DFT results

clean Ge(001)-2×1, band of the wag of BH2 bonded to two Ge (one mode per cell) at the reacting site after the step BH3(g) → BH2* + H* (at the two atoms of one dimer (bare Ge and bare Ge)), 2.6 nm² cell
functional: PBEsol
remark: not checked against measurements; other bonds also changed, which the equation doesn't show; the product may have lower forms
IR intensity per cell from the dynamic dipole normal to the surface: 0.5 km/mol

reaction Ir(C2H4)2(Cp)* → Ir(cyclo[CCHCHCHCH])(C2H4)2* + H* on Ir(111) precovered with 1.9 (Cp) per nm², simulation cell of 1.61 nm² in the surface plane
functional: harmonic transition-state theory on rev-vdW-DF2
remark: this method missed its lab check on clean surfaces' barriers; the layer has a lower arrangement that the search missed; the barrier may be too high, as the path starts above the reactants' lowest state; may be too fast, as any rise to the separated fragments isn't counted
200 °C forward rate constant, log10(k/s⁻¹): 9.2
300 °C forward rate constant, log10(k/s⁻¹): 9.7
400 °C forward rate constant, log10(k/s⁻¹): 10.1

hexagonal lanthana in P-3m1, trigonal, Ti on the La site (TiLa), spin magnetic moments of 1 and 0 μB in charge states +2 and +1, respectively
functional: r2SCAN
remark: one charge would lose its carrier to a band
configuration-coordinate difference ΔQ between the q = +2 and q = +1 equilibrium geometries: 2.94 amu^½ Å
max. atomic displacement, +2/+1: 0.13 Å

iridium monosilicide (IrSi) in Pnma, orthorhombic, Ga on the Si site (GaSi)
functional: optB86b-vdW on r2SCAN geometries
remark: not checked against measurements
solution energy of Ga relative to bulk Ga and bulk Si: 0.80 eV

polar orthorhombic (Pca21) Hf0.5Zr0.5O2 with Li on 6.25% of the cation sites and compensating vacancies on 4.69% of the O sites, stress-free, one quasi-random Hf15Zr15Li2O61 cell, lowest unconstrained path found for polarization reversal in 32 formula units
functional: r2SCAN+rVV10
remark: not checked against measurements; the polar phase is strongly distorted
ferroelectric switching energy barrier: 13.1 meV per formula unit

SiH2Cl2 adsorbed on the PF3-precovered (4.3 nm⁻²), Co/Si-terminated CoSi(100) surface, simulation cell of 1.17 nm² in the surface plane
functional: rev-vdW-DF2
remark: this method missed its lab check on clean surfaces; an adsorbed state may be short-lived; it may split as it lands
coverage-induced change in adsorption energy from the clean surface (positive if weaker): 0.78 eV

CF2 adsorbed on GaN(10-10), with one F on each top Ga and one H on each top N, coverage 1.01 per nm², reacted: CF3 (with F from the surface, on Ga)
functional: RPBE-D3//r2SCAN+rVV10
remark: not checked against measurements; other products may be lower
reaction energy for chemisorption from the gas, with reaction at the surface (negative = exothermic): -1.15 eV

SiH(OSiH3)2-SiH3 as a cluster model of native oxide on Si, Si-Si bond oxidized by H2O2(aq) with HCl(aq), 3 more explicit waters, c(etchant) = 1 mol/L, etchant preassembled, oxidation in one step
functional: ωB97M-V/SMD//B3LYP-D4
remark: this method missed its lab check
gas-phase electronic energy term in the Gibbs free energy barrier ΔG‡ at 25 °C: 68.4 kJ/mol
continuum solvation contribution to the Gibbs energy of activation at 25 °C: -8.9 kJ/mol
zero-point vibrational energy (ZPVE) contribution to the Gibbs energy of activation at 25 °C: -1.3 kJ/mol
thermal enthalpy contribution to the Gibbs free energy of activation at 25 °C: -2.2 kJ/mol
entropy correction (-TΔS) to the Gibbs activation energy at 25 °C: 61.3 kJ/mol